{"compound": "pristine InP(110)", "system": "surface In atom (bonded to 3 P, and to C of the adsorbate; level with the adsorbate-free surface's top heavy atom) beside the adsorbed product of the step ZnEt2 → ZnEt* + Et*, coverage 0.68 per nm²", "method": "PBEsol ΔSCF on r2SCAN+rVV10 geometries", "remark": "its lab check passed, but had no case like this; the product may have lower forms", "core-level In 3d5/2 binding-energy shift (relative to the substrate's own line) [eV]": -0.29}